DFT results

amorphous InGaZnO4 of low density (5.24 g/cm³), In atom (with a share of the trapped electrons; neighbours O at 2.10, 2.20 and 2.29 Å; nearest metal In at 2.74 Å; 4.5 Å from the defect) at interstitial H (charge -1; as a hydroxyl; nearest metals Zn at 2.6 Å, In at 2.7 Å, In at 2.7 Å, Ga at 3.0 Å and Ga at 3.3 Å) | DFT-r2SCAN (remark: a learned potential made the glass; metals trap two of the electrons, and in HSE06 such forms are almost never as stable as charge +1; includes a lasting rearrangement of the glass) | number of s electrons gained within the atom's sphere on introducing the defect: 0.23